Ca₁₅Mg₆Sb₄As₂S₁₂ (31-5) surface (C2/m, monoclinic)
functional: r2SCAN+rVV10
remark: may be polar
surface energy σ: 0.69 J/m^2

YbPtCu₄ (100) surface (F-43m, cubic)
functional: DFT (r2SCAN)
surface energy σ: 1.62 J/m^2